supported Nb_6 cluster on the θ-TaN(0001) surface with a complete NH layer in the next N positions, most stable structure located, not reacted with the substrate by RPBE (remark: the same calculation in r2SCAN+rVV10 missed its lab check; a larger cell may hold a lower, longer shape; rests on an intact structure that is metastable against reacting with the surface; a cluster came too near its periodic image; an idealized termination) => binding energy per atom against isolated adatoms (positive if bound) 0.11 eV, energy per atom relative to the bulk metal 1.87 eV, binding energy per atom against free atoms (positive if bound) 4.52 eV, energy to split into adsorbed clusters of 4 and 2 atoms 1.05 eV, energy to split into adsorbed clusters of 3 and 3 atoms 2.63 eV
a 2-atom Pd cluster on monolayer 1T-HfS2, lowest form found, unreacted with the surface by GGA-PBEsol (remark: the same calculation in r2SCAN+rVV10 missed its lab check; rests on an intact structure that is metastable against reacting with the surface) => binding energy per atom against isolated adatoms (positive if bound) -0.38 eV, energy to detach one atom as an isolated adatom -0.77 eV, energy per atom relative to the bulk metal 0.79 eV, binding energy per atom against free atoms (positive if bound) 3.66 eV
2-atom Sb cluster on TiN(111) terminated by a complete O layer at the positions of the next N layer, most stable structure located, not reacted with the substrate by r2SCAN+rVV10 (remark: this method missed its lab check; an idealized termination) => binding energy per atom against isolated adatoms (positive if bound) 1.04 eV, energy to detach one atom as an isolated adatom 2.09 eV, binding energy per atom against free atoms (positive if bound) 1.69 eV
a 2-atom Sb cluster on bare Ge(100), with buckled dimers (p(2×2)), lowest form found, unreacted with the surface by HSE06+D3(BJ)//r2SCAN+rVV10 (remark: the same calculation in r2SCAN+rVV10 missed its lab check; may include a change of the surface itself; the intact adatom is only metastable) => binding energy per atom against isolated adatoms (positive if bound) 0.64 eV, energy to detach one atom as an isolated adatom 1.28 eV
cluster of 2 Ni atoms on Mo(110) precovered with 0.5 ML of O at threefold sites in a (2×1) pattern, energetically lowest form found, including reactive binding to the surface by r2SCAN+rVV10 (remark: this method missed its lab check; it reacts with the surface, and a lower structure may well be missing) => binding energy per atom against isolated adatoms (positive if bound) 0.16 eV, energy per atom relative to the bulk metal 1.07 eV, binding energy per atom against free atoms (positive if bound) 3.78 eV
a 5-atom Sn cluster on bare ZrN(100), lowest form found, unreacted with the surface by r2SCAN+rVV10 (remark: this method missed its lab check) => binding energy per atom against isolated adatoms (positive if bound) -0.20 eV, energy to detach one atom as an isolated adatom -0.11 eV, binding energy per atom against free atoms (positive if bound) 3.69 eV, energy to split into adsorbed clusters of 3 and 2 atoms -0.13 eV
5-atom Re nanocluster on the CH3-capped Si(111) surface, one CH3 per top Si atom, most stable structure located, not reacted with the substrate by r2SCAN+rVV10 (remark: this method missed its lab check; rests on an intact structure that is metastable against reacting with the surface) => binding energy per atom against isolated adatoms (positive if bound) 3.46 eV, energy to split into adsorbed clusters of 3 and 2 atoms 6.80 eV
Nb_3/β-Si3N4(0001) (bare surface), most stable structure located, not reacted with the substrate by rev-vdW-DF2 (remark: the same calculation in r2SCAN+rVV10 missed its lab check; a much lower form may have been missed; rests on an intact structure that is metastable against reacting with the surface; the surface is metastable, as it has a lower form) => binding energy per atom against isolated adatoms (positive if bound) -0.37 eV